compound, symmetry, case, functional, result
CaIn2Ge2 (calcium indium germanide), "C2/m, monoclinic", -, HSE06, mean density of states in a window of roughly ±0.4 eV centred on E_F 0.094 states/eV per atom
Cu-Sn compound Cu4Sn, "I4/m, tetragonal", "+1.6% biaxial strain in the (001) plane, other dimensions held", optB88-vdW, calculated bandgap energy 0.0 eV